[RPBE//r²SCAN+rVV10] Ge(100)-(2×1), with one Cl on each dimer atom, after adsorbing 12.5 O per nm², reaction O(g) → O(surface), 1.28 nm² cell (remark: r2SCAN+rVV10 missed its lab check on metals; a rebuilt layer, which a real surface needn't reach): mean reaction energy (from zero up to this coverage) = -4.95 eV
[r²SCAN+rVV10] bilayer of SnSSe (Se-Sn-S from the bottom) on SnSSe (S-Sn-Se from the bottom) with its upper layer shifted 5/6 of the cell's long diagonal from AbC CaB stacking, A/B/C lettering from the lowest plane up, upper case for anions, AbC AbC at a shift of 1/3 (remark: not checked against measurements): energy relative to AbC AbC stacking = 50.54 meV per unit cell, interlayer spacing between the facing atomic planes = 3.613 Å
[RPBE//rev-vdW-DF2] CH2 on PF3-precovered Ir(111) (2.9 PF3/nm²), supercell area of 1.03 nm² (remark: the same calculation in rev-vdW-DF2 missed its lab check on clean surfaces; an adsorbed state may be short-lived): formation energy (against CH4(g) and H2(g)) = 1.12 eV, change in adsorption energy from the clean surface (positive if weaker) = 0.00 eV
[HSE06 hybrid DFT] zinc blende GaAs [F-43m, cubic], pair made of an arsenic vacancy and a gallium antisite on the arsenic site, net magnetization 0 μB (q = +1), 1 μB (q = 0), metastable geometry for q = 0 (remark: such values missed their lab check): relaxation energy (charge +1, from the geometry of charge 0) = 0.34 eV, Huang Rhys factor (charge +1, from the geometry of charge 0) = 33, effective phonon energy (charge +1, along the +1/0 configuration coordinate) = 10 meV, relaxation energy (charge 0, from the geometry of charge +1) = 0.71 eV, Huang Rhys factor (charge 0, from the geometry of charge +1) = 43, effective phonon energy (charge 0, along the +1/0 configuration coordinate) = 17 meV
[DLPNO-CCSD(T)/CBS//B3LYP-D4 plus ωB97M-V/SMD solvation] the aqueous oxidation of the Si-H bond of SiH3-H by H2O2 with HF, 3 further explicit waters, etchant at 1 mol/L, its parts already together, one-step oxidation (remark: this method missed its lab check): Gibbs energy barrier at 25 °C (largest rise from the reactants or any minimum reached first) = 142.1 kJ/mol, log10 of the Eyring rate per bond in s⁻¹ (25 °C, 1 mol/L of preassociated etchant) = -12.1
[r2SCAN meta-GGA] Ta4N5 [I4/m, tetragonal], Mo solute, chemical-potential range limited by precipitation of the pure elements or by vacancies forming spontaneously, without other compounds as competing phases (remark: not checked against measurements): equilibrium activation energy of diffusion as an interstitial, from its most stable site (Ta-rich) = 5.16 eV, equilibrium activation energy of diffusion as an interstitial, from its most stable site (N-rich) = 7.12 eV
[GGA-PBEsol] wurtzite GaN with Mg on 8.33% of the cation sites and Si on 8.33% of the cation sites, (0001) film at +2% biaxial strain, one quasi-random Ga40Mg4Si4N48 cell (remark: the same calculation in r2SCAN+rVV10 missed its lab check): optical permittivity perpendicular to c = 5.85, optical permittivity along c = 5.92
[r2SCAN meta-GGA] missing O atom with F added near the Al2O3/4H-SiC(0001) interface, a-Al2O3, 0.8 Å from interface 1 with the Si-terminated (0001) face of 4H-SiC (remark: one site in one model; a metastable level in HSE06; the glass itself may hold the carrier; includes a wider rearrangement of the stack; the same calculation in HSE06 missed its lab check): transition level above valence band of 4H-SiC (0/-1) = 2.00 eV